Within r²SCAN+rVV10, anatase-phase TiO$_{2}$ with 4 Al substituted for Ti and 2 O atoms removed in a cell of 8 formula units (most favorable arrangement found, P1 symmetry, no external stress, a ≤ b in the ideal anatase frame) (remark: this method missed its lab check; the anatase cell is probably only metastable; the anatase cell is partly reconstructed) is found to have a fractional soft-mode contribution to ε$_{ion}$ along c of 0.12. Within HSE06 + one-dimensional multiphonon theory, a pair made of a H interstitial and a Ga monovacancy in β-Ga$_{2}$O$_{3}$ (Ga site, CN = 4 (O), d$_{avg}$ = 1.84 Å, M = 1 μB (q = +1), 2 μB (q = 0), metastable at q = +1) (remark: may be a broken-symmetry spin state; one charge is never the lowest (negative U); the spin is unsure; the carrier's state changes on the way, so the curve is extrapolated; from an extrapolated curve; other routes probably dominate; such values missed their lab check badly, and real capture can be far faster) is found to have a direct multiphonon electron capture cross-section at 300 K, charge state +1 of 8.9e-24 cm², a direct multiphonon electron capture cross-section at 450 K, charge state +1 of 1.6e-22 cm², an electron trapping coefficient at 300 K via direct multiphonon emission, trap charge state +1 prior to capture of 2e-16 cm³/s and an E$_{σ}$ for electron capture near 300 K, initial charge state q = +1 of 0.15 eV. A pair made of a C monovacancy and Ga replacing Si in 4H-SiC (4H polytype, charge -1, on the C site with 4 Si at 1.89 Å and the Si site with 4 C at 1.89 to 1.90 Å, atom: Ga with 3 C at 1.99 to 2.08 Å, part of the defect) was studied in r²SCAN ΔSCF (remark: such values missed their lab check, which had only other elements), where its Ga 2p core-level binding energy shift relative to substitutional Ga on the Si site in charge state -1 equals 0.21 eV, its Ga 2p BE shift due to initial-state effects, relative to the Ga-on-Si defect at q = -1 equals 0.45 eV and its final-state contribution to the Ga 2p core-level shift relative to Ga on the Si site in charge state -1 equals -0.24 eV. Rh(CH$_{2}$CHCH$_{2}$)(CH$_{2}$CHCH)* → Rh(CH$_{2}$CHCH$_{2}$)* + CH$_{2}$CHCH* on Rh(100) was studied in RPBE//rev-vdW-DF2 (remark: this method puts whole depositions too far uphill), where its surface reaction energy ΔE, each adsorbate in its own cell equals -0.03 eV.